According to B1WC, Rb2PtC4N4 (space group Imma) has a theoretical widest gap near the Fermi level of 3.357 eV and a theoretical gap between filled and empty levels of 3.357 eV.
At the HSE06 level, M-TbTaO4(010) surface (d_slab = 10.9 Å) shows a largest spin moment on one atom of 5.909 μB.